1. KNaAsH (P3m1): DSH calculated smallest valence-to-conduction band gap at the same k-point 2.315 eV
2. Pb2GeSSe2 (I4mm, tetragonal), on the lattice of Pb2SnSSe2: rev-vdW-DF2 calculated energy gap 0.81 eV
3. MgHgZn2Te2Se2 (C2, monoclinic): GGA-PBEsol (remark: doubtful) mean electronic dielectric constant ε∞ 8.511, orientationally averaged refractive index in the long-wavelength limit 2.917
4. ScGa5N6 (Cm, monoclinic): GGA-PBEsol polycrystalline longitudinal elastic wave velocity vl 7.153 km/s, transverse sound velocity vt of the polycrystalline aggregate 3.809 km/s, elastic-constant Debye temperature TD 556.0 K
5. HfZrZn2 (P4mm, tetragonal): GGA-PBEsol formation energy -0.16 eV/atom
6. CaCoS2O8 (C2/m, monoclinic): HISS K0 65 GPa
7. 8H-ZnS (P63mc), +1.6% biaxial strain in the (11-20) plane: r²SCAN cell length a 3.844 Å, c-axis length 25.31 Å, crystallographic density Dx 4.054 g/cc, average nearest-neighbor distance 2.344 Å, shortest Zn–neighbor distance in the first coordination shell 2.343 Å, largest Zn–ligand distance in the first coordination shell 2.360 Å [experimental value: unstrained ZnS (8H, P63mc): a = 3.82, c = 24.96 Å; unstrained ZnS (wurtzite, P63mc): density = 4.11 g/cm³ (300 K)]
8. NaLaVO4 (P4/nmm, tetragonal), -2.25% uniaxial strain along [001], other dimensions held: r²SCAN (remark: not the ground state) lowest zone-centre optic mode frequency (negative when imaginary) 69.13 cm^-1
9. MgY4Zn2Al (R-3m): r2SCAN+D3(BJ) volume 23.7 Å^3/atom
10. RbCd4P2As (R-3m), +1.5% biaxial strain in the (0001) plane, other dimensions held: BEEF-vdW strain energy 2.989 meV atom⁻¹, mean biaxial stress (tension positive) 1.413 GPa
11. BaPdTe (F-43m, cubic): GGA-PBEsol (remark: doubtful: the cell is unstable against strain in DFT) elastic stiffness constant C11 105.1 GPa, elastic stiffness constant C12 30.50 GPa, elastic stiffness constant C44 -21.92 GPa
12. Li3H3ICl2Br3 (Cm, monoclinic): rSCAN average electron effective mass 0.48 m₀
13. Zn2Pb3S3Se2 (R-3m, rhombohedral): HSE formation energy -0.53 eV/atom
14. Hf2Ru6C (Fm-3m, cubic): r²SCAN formation energy -0.38 eV/atom
15. BaMg2Au (Cmcm, orthorhombic): MACE-MPA-0 (machine-learned potential) K0 30 GPa
16. HfZrSnS6 (Cm, monoclinic), -1% biaxial strain in the (001) plane: rVV10 strain energy 2.124 meV atom⁻¹, mean biaxial stress (tension positive) -1.479 GPa